gaseous AlMeEt⁻, singlet, anion of: ethyl(methyl)aluminium; ωB97X-D3(BJ); central atom–ligand distance d(Al–C): 2.050 Å; C-Al-C bond angle: 97 deg
an isolated pair of neutral As and Bi atoms, lowest electronic state found, relative to the separate atoms; scalar-relativistic r²SCAN (remark: not checked against measurements; lacks spin-orbit coupling, which matters here); interaction energy ΔE_int at 1.1 Å: 150.3 eV; interaction energy ΔE_int at 1.2 Å: 96.75 eV; interaction energy ΔE_int at 1.3 Å: 62.82 eV; interaction energy ΔE_int at 1.4 Å: 40.68 eV; interaction energy ΔE_int at 1.5 Å: 25.90 eV; interaction energy ΔE_int at 1.6 Å: 15.89 eV
clean W(110), pentakis(dimethylamido)tantalum adsorbed on a full inhibitor layer of acetylacetone (enol) (bound by Hacac → C5H7O2* + ½ H2; 2.7 per nm²), 1.48 nm² cell, gas at 10 Pa; transition-state theory on optB88-vdW//r²SCAN+rVV10 (remark: not checked against measurements; with estimated vibrations); log10 θ_mol,eq (fractional, non-reactive) at 250 °C: -7.1
Cl-terminated Si(001)-(2×1) under +3.0% in-plane strain, reaction GeH4(g) + Cl* → H* + GeH3Cl(g) (exchange with a surface group; the two bonds swap partners) at a surface Si atom, 2.51 nm² cell; r²SCAN+rVV10 (remark: not checked against measurements); barrier height referenced to the adsorbed state: 1.52 eV; ΔE‡ measured from the infinitely separated reactants: 1.41 eV; reverse activation energy from the adsorbed products: 1.31 eV; overall energy barrier including desorption (largest rise from any state to a later one): 1.52 eV
HexSH adsorbed on bare RuO2(110), coverage 0.85 per nm², reacted: split into C6H13S (on Ru) and H (on O), 1 S-H bond opened; r²SCAN+rVV10 (remark: this method missed its lab check; the slab's magnetism is unchecked; the slab's magnetism is probably much exaggerated; other products may be lower); ΔE_ads, reactive, from the gas phase (exothermic < 0): -3.11 eV
4H-SiC [P63mc], Re on C's site, on the 2a site with 4 Si neighbours at a mean 1.89 Å; DD-RSH-CAM (remark: spin-orbit coupling matters here, and is left out; less sure for a partly filled d or f shell; a charge may not be stable); E(3+/2+) - E_VBM: 0.74 eV; E_CBM - E(3+/2+): 2.59 eV; E(2+/+) - E_VBM: 0.88 eV; E_CBM - E(2+/+): 2.46 eV
an O vacancy in amorphous In-Ga oxide (In:Ga = 3:1), mean over 6 sites with 4 In around the O site, Fermi level at the conduction band minimum, against ½O2; HSE (remark: a learned potential made the glass; not checked against measurements; some of its traps are shallow in r2SCAN, and may ionise in a larger cell); defect formation energy, q = 0: 3.28 eV
aqueous oxidation of the Si-As bond of SiH2(OH)-AsH2 (a cluster model of arsenic-doped silicon) by H2O2, 3 further explicit waters, etchant at 1 mol/L, multistep oxidation; B3LYP-D4/C-PCM (remark: this method missed its lab check); Gibbs free energy increase at 25 °C between the two points that define the ωB97M-V barrier: 91.3 kJ/mol
bixbyite In2O3 [Ia-3], Ni on In's site, charge -1, spin 1, on the In site with 6 O at a mean 2.18 Å, about S6 symmetry, nucleus: In with 6 O at 2.17 to 2.19 Å, 5.08 Å from the atom with the most spin, mean of 6 alike; PBEsol on HSE06 geometries; indium-115 quadrupole coupling constant eQV_zz/h: 146 MHz; spin density integrated over the atom's Voronoi cell: -0.001 electrons
vapor-phase oxidative addition (OA) step Co(CO)3 + CH3CH2I → Co(C2H5)I(CO)3; PW6B95-D3(BJ)//ωB97X-D3(BJ) (remark: the same calculation in ωB97M-V missed its lab check on transition metals' reaction enthalpies; the path may end in a higher isomer of the product); molar reaction enthalpy ΔrH at T = 298 K: -79.8 kJ/mol
NaCl-type SrO–BaO superlattice with (110) orientation, 1 and 1 cation planes in turn, stress-free, space group P4mm, pseudocubic axes a ≤ b, single domain at 0 K and fixed strain; DFT-LDA (remark: not checked against measurements; functionals disagree on how polar it is; the cell is polar, so this may be a frozen ferroelectric's response); average total (electronic + ionic) dielectric constant: 32.5; static dielectric constant perpendicular to the layers: 38.8; static dielectric constant ε0 in the a direction: 38.8; total (electronic + ionic) dielectric constant along b: 38.8; c-axis static dielectric constant: 19.8
electron attachment to an isolated HfCl2(OH) molecule with dissociation into neutral HfCl2 and the OH⁻ anion; PBE0-D3(BJ)//ωB97X-D3(BJ) (remark: not checked against measurements); 0 K thermochemical threshold energy: 4.07 eV
Bi⁺ production in the gas phase through e⁻ + BiH → Bi⁺ + H + 2e⁻; ωB97M-V//ωB97X-D3(BJ) (remark: not checked against measurements; an atom's spin-orbit lowering may be too small); 0 K thermochemical threshold energy: 9.46 eV
beta-Si3N4 (0001) with 6.0 OH and 6.0 NH groups per nm², reaction N-H* + Hf(NMe2)4 → N-Hf(NMe2)3* + HNMe2 (Hf(NMe2)4 = tetrakis(dimethylamido)hafnium), 1.50 nm² cell, gas at 10 Pa; transition-state theory on ωB97M-V//r²SCAN+rVV10 (remark: r2SCAN+rVV10 missed its lab check on sticking probabilities; an upper limit; from a constrained structure, not a true saddle; the slab has a lower form; with estimated vibrations); log10 of the rate constant from the adsorbed state in s⁻¹ at 250 °C: 7.6
a single Co adatom on Ta(110) under 3% of biaxial tension; RPBE (remark: the same calculation in r2SCAN+rVV10 missed its lab check on metal adatoms; functionals disagree on its spin); adsorption energy relative to the free atom (negative = bound): -4.344 eV
amorphous InGaZnO4 of low density (5.24 g/cm³), O atom (bonded to 1 In and 2 Ga; 3.64 Å from the defect) at interstitial H (charge -1; as a hydroxyl; nearest metals In at 2.4 Å, In at 2.5 Å, Zn at 2.6 Å, Zn at 2.8 Å and Ga at 3.1 Å); r²SCAN (remark: not checked against measurements; a learned potential made the glass; metals trap two of the electrons, and in HSE06 such forms are almost never as stable as charge +1; includes a lasting rearrangement of the glass; without the cell's charged background, about 0.2 eV higher per unit of positive charge; with the core hole its sign may differ); initial-state oxygen 1s core-electron binding energy minus its mean value in the film without defects: -0.22 eV; change in the atom's initial-state O 1s binding energy on introducing the defect: -0.69 eV
dissociation of adsorbed SiBr3 into SiBr2* and Br* on Si-terminated t-MoSi2(112) (tetragonal); RPBE//rev-vdW-DF2 (remark: not checked against measurements); energy change of the surface reaction, each species adsorbed on its own: -0.25 eV
nonpolar orthorhombic Pbcn polymorph of HfO2 at an Fe cation fraction of 18.8% and a compensating O-vacancy site fraction of 4.69%, stress-free, one quasi-random Hf26Fe6O61 cell; r²SCAN+rVV10 (remark: not checked against measurements); smallest of the three pseudocubic lattice parameters: 4.869 Å; length of the middle pseudocubic axis: 5.178 Å; longest edge of the pseudocubic cell: 5.668 Å
free-standing HfO2(111) (rhombohedral R3 parent phase, thickness of 5 cation layers), indexed on a 5.1 × 5.1 × 5.1 Å cell, with 1 × (OH⁻ added on the positive face and H⁺ added on the negative face) per 44 Å² cell, faces named by its polarization as cut; r²SCAN+rVV10 (remark: not checked against measurements; the film left that phase as it relaxed, and what it became depends on the search); ECoN in cation layer 1 (numbered from the positive face of the polarization): 6.1; ECoN in cation layer 2 (numbered from the positive face of the polarization): 6.8; ECoN in cation layer 3 (numbered from the positive face of the polarization): 6.8; ECoN in cation layer 4 (numbered from the positive face of the polarization): 6.8; ECoN in cation layer 5 (numbered from the positive face of the polarization): 5.9
the gas-phase dissociative electron attachment e⁻ + TeO2Cl → TeO2⁻ + Cl; CCSD(T)//ωB97X-D3(BJ) (remark: not checked against measurements); 0 K thermochemical threshold energy: -1.17 eV
clean Mo(110), reaction Mo(CO)6 → Mo(CO)5* + CO* at a full inhibitor layer of 1-hexyne (bound by BuCCH → C6H9* + ½ H2; 5.9 per nm²), 1.54 nm² cell, gas at 10 Pa; transition-state theory on rev-vdW-DF2//r²SCAN+rVV10 (remark: not checked against measurements; from a constrained structure, not a true saddle; with estimated vibrations); Arrhenius activation energy of the surface reaction starting from the adsorbed state at 250 °C: 5.75 eV; log10 of the rate constant from the adsorbed state in s⁻¹ at 250 °C: -46.4; log10 of the reaction probability at 250 °C: -61.3
loss of Br⁻ from gaseous IrClBr3⁻ to give IrClBr2; ωB97M-V//ωB97X-D3(BJ) (remark: not checked against measurements); dissociation energy at 0 K: 3.03 eV
isolated ZnO(10-10) slab of 6 cation planes built from the P6_3mc wurtzite phase, 2×1 cell, with 3 H2O taken up on each face per 34 Å² cell; r²SCAN+rVV10 (remark: not checked against measurements); average metal–OH bond length of surface μ_3-OH: 2.01 Å; average net charge from Bader analysis of surface OH attached to 3 metal centers: -0.66 e; average net Bader charge of surface H2O not coordinated to any cation: 0.00 e; mean d(M–H2O) for surface H2O bonded to 1 cation: 2.02 Å; average Bader charge per surface H2O with 1 cation neighbor: 0.01 e
a bilayer of WSSe (Se-W-S from the bottom) on WSSe (S-W-Se from the bottom) in AbA BcB stacking, sites lettered from the bottom, anions in capitals, in an applied vertical field D/ε0, positive upward, atoms held fixed; rev-vdW-DF2 (remark: not checked against measurements); out-of-plane electronic polarizability per unit area divided by ε_0 (slope of potential step vs. field): 10.84 Å
wurtzite GaN, Rh_Ga defect, net spin 1 μB at charge +1 and 2 μB at charge 0; HSE; E(+/0) - E_VBM: 1.43 eV; E_CBM - E(+/0): 1.78 eV
H interstitial in amorphous In-Ga-O (In:Ga = 1:1), 180-atom sample no. 1; r²SCAN + transition-state theory (remark: a learned potential made the glass; the activation energy is too high, to judge by measurements); Ea(D) of the defect (q = +1, 100–400 °C): 1.34 eV; Arrhenius pre-exponential of the diffusivity as log10(D0 in cm²/s), q = +1, T = 100–400 °C: -1.7
SiO2 (amorphous, 4.1 surface OH per nm²), C atom (in a molecule with no bond to the surface; bonded to O and Co; one of 2 alike) of intact adsorbed CoCp(CO)2, coverage 0.69 per nm²; PBEsol ΔSCF on r²SCAN+rVV10 geometries (remark: not checked against measurements; one small patch, and a learned potential made the glass; the surface is metastable, as it has a lower form); core-level C 1s binding-energy shift (relative to C bonded to O and Co in gaseous CoCp(CO)2): -0.32 eV
gaseous acetic acid (AcOH), C atom (bonded to 2 O and C), isolated molecule; PBEsol ΔSCF on r²SCAN+rVV10 geometries; C 1s binding energy (referenced to the vacuum level, calibrated to one measured line): 295.17 eV; C 1s CLS relative to C coordinated to 4 H in an isolated CH4 molecule: 4.33 eV
anatase TiO2 [I41/amd], Al on Ti's site next to F on O's site, charge 0; r²SCAN; O Bader charge (one atom, 2.0 Å from the defect center): -1.27 e; average Bader charge of 2 O atoms 2.1 Å from the defect center: -1.26 e; O Bader charge (one atom, 2.2 Å from the defect center): -1.27 e; Ti Bader charge (one atom, 2.6 Å from the defect center): 2.31 e; O Bader charge (one atom, 2.8 Å from the defect center): -1.27 e; Ti Bader charge (one atom, 3.0 Å from the defect center): 2.32 e
a 5-atom Rh cluster on hydroxylated α-Al2O3(0001), with 15.3 bridging OH per nm², lowest heaped or upright form; r²SCAN+rVV10; shortest Rh-Rh distance in the cluster: 2.35 Å; distance to the nearest surface O atom: 2.19 Å; overall charge state of the cluster from Bader charge analysis: -0.04 e; cluster-projected net spin moment, Hirshfeld scheme: 5.0 μ_B; cluster–support adhesion energy, E_adh (gas-phase cluster fixed in the adsorbed geometry as reference, positive for binding): 2.47 eV
O(2×2)/Ru(0001) surface with hcp-site O at 1/4 ML coverage, Cl atom (in BCl2; bonded to B, and to Ru of the surface) of reacted BCl3 (split into BCl2 (on O and Ru) and Cl (on Ru)), coverage 0.99 per nm²; RPBE ΔSCF on r²SCAN+rVV10 geometries (remark: not checked against measurements; other products may be lower); chemical shift of the chlorine 2p3/2 binding energy relative to chlorine bonded to boron in BCl3 vapour, corrected by adding the work function of the adsorbate-free surface: -2.23 eV
gaseous [Ga(NEt2)]2; PBE0-D3(BJ); shortest Ga-N bond length (center to ligand): 2.145 Å; maximum centre–ligand Ga–N bond distance: 2.154 Å; IAO net atomic charge on the central gallium atom: 0.25 e; Bader charge of the central Ga atom: 0.61 e; internuclear distance between the central atoms: 3.257 Å